Simulation summary

Formula; Space group; Functional; E_form [eV atom⁻¹]
ordered Sn0.75Ge0.25O2; #25; SevenNet-l3i5 (machine-learned potential); -1.6